## Al₂Co₃V [#123]
rVV10 results
calculated VBM–CBM gap: 0.0 eV